formula & symmetry & system & theory & remark & result & experiment \\
\hline
(10$\bar{1}$0)-oriented Al$_{6}$Ga$_{2}$Fe surface & No. 189 & slab thickness = 12.1 Å & DFT (LDA) & doubtful: it includes the strain energy of another functional's geometry & surface energy per unit area 1.16 J/m^2 & - \\
VCaRbI$_{2}$Cl$_{4}$ & No. 5 & - & hybrid DFT (HSE06) & - & computed electronic band gap 2.53 eV & - \\
ordered Sc$_{4}$FeIn$_{1.5}$Ga$_{1.5}$ & No. 139 & - & DFT (r2SCAN) & - & volume 19.1 Å^3/atom & - \\
Al$_{3}$NiPt$_{2}$ & No. 160 & Ga$_{Al}$ defect (site 2 of 3), 4.76% Ga doping & hybrid DFT (HSE06) & - & average DOS within approximately ±0.4 eV of the Fermi level 0.356 states/eV per atom & - \\
Fe$_{11}$Si$_{5}$ & No. 221 & - & PBEsol+DMFT & - & maximum dynamically screened moment of a d shell in the paramagnetic state 2.371 μ_B; largest instantaneous d-shell magnetic moment 2.627 μ_B & - \\
(110)-oriented XA-type CoFe$_{2}$Si surface & - & slab thickness = 7.8 Å & DFT (r2SCAN) & - & net spin moment 1.55 μB/atom & - \\
Al$_{5}$Ga$_{3}$N$_{7}$P & No. 156 & Sn$_{Al}$ defect (site 1 of 5), sublattice concentration 1/15 & DFT (r2SCAN) & - & substitution energy 5.14 eV & - \\
Hf$_{2}$CsBr$_{9}$ & No. 13 & - & r2SCAN0 & - & computed maximum bandgap in the neighbourhood of the Fermi energy 5.253 eV; computed gap between the highest occupied and lowest unoccupied levels 5.253 eV & - \\
(010)-oriented SnCsFBr$_{2}$ surface & No. 11 & slab thickness = 6.6 Å & DFT (r2SCAN) & doubtful: the cells may differ in a second way, such as a distortion that only some of them made, so their differences needn't come from the stated change & CBM depth below vacuum 2.26 eV & - \\
(010)-oriented Mo$_{2}$WGe$_{6}$ surface & No. 69 & slab thickness = 8.2 Å & MS1 & - & average DOS within approximately ±0.2 eV of the Fermi level 0.626 states/eV per atom & - \\
Ga$_{6}$N$_{3}$P$_{2}$As & No. 21 & - & hybrid DFT (HSE06) & - & computed maximum bandgap in the neighbourhood of the Fermi energy 1.612 eV; computed gap between the highest occupied and lowest unoccupied levels 1.612 eV & - \\
(001)-oriented TiNiSi-type AlPdY surface & - & slab thickness = 7.7 Å & hybrid DFT (HSE06) & - & work function φ 3.22 eV & - \\
MoAlSb & I4mm & (100) surface, 8.6 Å film & HSEsol & - & work function φ 4.47 eV & - \\
HfGeSiN4 & Cm & Sn substituting for Hf (6-fold site), 1 in 4 & hybrid DFT (HSE06) & doubtful: it includes the strain energy of another functional's geometry & substitution energy 4.49 eV & - \\
Ni$_{4}$PdFe$_{4}$Mn & No. 99 & - & DFT-PBEsol & - & average DOS within approximately ±0.4 eV of the Fermi level 0.941 states/eV per atom; spin polarisation near the Fermi level -24.00 %; largest single-site spin moment (m$_{max}$) 3.055 μ_B & - \\
(001)-oriented CuScBaTe$_{3}$ surface & No. 11 & slab thickness = 9.2 Å & HISS+SOC & - & CBM depth below vacuum 3.57 eV & - \\
GeBi$_{2}$Se$_{4}$ & No. 166 & atomically thin sheet, thickness 1 layer & hybrid DFT (HSE06) & - & computed electronic band gap 1.28 eV & - \\
germanium carbide & No. 136 & - & N12 & - & orientationally averaged effective hole mass (harmonic average) 0.621 m0; Hill shear modulus 130.0 GPa; Young's modulus E in the Hill approximation 313.6 GPa; second-order elastic constant C$_{11}$ 328.9 GPa; second-order elastic constant C$_{12}$ 105.3 GPa; second-order elastic constant C$_{13}$ 75.74 GPa & - \\
In$_{3}$Se$_{4}$ & No. 166 & Ca$_{In}$ defect (3-fold site), sublattice concentration 1/12 & HSE06+D3(BJ) & doubtful & average DOS within approximately ±0.4 eV of the Fermi level 0.149 states/eV per atom & - \\
Th3P4-type Np$_{3}$As$_{4}$ & - & - & OFR2 & - & average DOS within approximately ±0.4 eV of the Fermi level 1.343 states/eV per atom; spin polarisation near the Fermi level 84.97 %; largest single-site spin moment (m$_{max}$) 3.114 μ_B & ordered moment = 1.7 μB (for Np, 0 K, Mössbauer spectroscopy) \\
PtNbSi & No. 62 & - & hybrid DFT (HSE06) & - & average DOS within approximately ±0.4 eV of the Fermi level 0.402 states/eV per atom & - \\
AgCo$_{4}$Se$_{8}$ & No. 119 & - & MGGAC & - & average DOS within approximately ±0.4 eV of the Fermi level 0.478 states/eV per atom & - \\
TlHBr$_{2}$ & - & (100) surface slab, ~7 Å thick, indexed on the ordered crystal's axes & hybrid DFT (HSE06) & - & CBM depth below vacuum 2.97 eV & - \\
Ag$_{3}$Au$_{2}$ & No. 71 & - & DFT-PBEsol & - & enthalpy of formation -0.05 eV per atom & - \\
LaOH & F-43m & (110) surface, 6.0 Å film & hybrid DFT (HSE06) & - & ionization energy 4.81 eV & - \\
Sc4Ru2GaSn & R-3m & - & DFT (r2SCAN) & - & lattice parameter a 4.680 angstrom; lattice parameter c 23.02 angstrom & - \\
Sc2AlSi2 & P4/mbm & - & SevenNet-l3i5 (machine-learned potential) & - & Hill shear modulus 45.70 GPa; Young's modulus E in the Hill approximation 118.0 GPa; second-order elastic constant C$_{11}$ 135.6 GPa; second-order elastic constant C$_{12}$ 79.06 GPa; second-order elastic constant C$_{13}$ 63.14 GPa; second-order elastic constant C$_{33}$ 167.5 GPa & - \\
MoTa$_{2}$ & No. 139 & V$_{Mo}^{0}$ defect, supercell of 27 atoms, under tantalum-rich conditions & DFT-PBEsol & - & ΔE$_{f}$ 2.64 eV & - \\
Ni$_{14}$MoV & No. 44 & - & r2SCAN+rVV10 & - & average DOS within approximately ±0.4 eV of the Fermi level 1.432 states/eV per atom; formation energy referenced to the P$\bar{6}$m2 phases of VNi$_{7}$ and MoNi$_{7}$ -1.689 meV/atom & - \\
(100)-oriented SnRh$_{2}$Y surface & No. 139 & slab thickness = 6.7 Å & DFT (r2SCAN) & doubtful & average DOS within approximately ±0.2 eV of the Fermi level 0.620 states/eV per atom & - \\
MnBr2 & P63mc & - & r2SCAN+rVV10 & - & largest single-site spin moment (m$_{max}$) 4.511 μ_B & MnBr2 (trigonal, P-3m1): ordered moment = 5 μB (for Mn, 1.35 K) \\
ZrSc$_{5}$Sb$_{6}$ & No. 12 & - & PET-MAD-S 1.6 (machine-learned potential) & - & enthalpy of formation -1.07 eV per atom & - \\